{"formula": "Mg₈Al₁₅RuO₃₂", "sg": "R3̄m, #166", "xc": "DFT (r2SCAN)", "remark": "the magnetic order is undecided", "net moment [μB per atom]": 0.02}
{"formula": "Mg3ZnO4", "sg": "Pm-3m", "xc": "a calculation of effective masses (r2SCAN on HSE06's structure, without spin-orbit coupling)", "distance from the electrons' edge to the other spin's [eV]": 0.00, "electrons' distance to the next band at their edge [eV]": 3.96, "holes' least distance to the next band, among the states near their edge [eV]": 0.00, "hole mass in the lightest direction [mₑ]": 0.92, "hole mass in the heaviest direction [mₑ]": 0.92, "distance from the holes' edge to the other spin's [eV]": 0.00}
{"formula": "Ca₈HfTi₇Te₈O₄₈", "sg": "P312, #149", "xc": "HSEsol", "calculated band gap [eV]": 4.41}
{"formula": "CuRhSnS₄", "sg": "Imma, #74", "xc": "hybrid DFT (HSE06)", "energy of the cheapest swap of two unlike atoms [eV]": -0.06}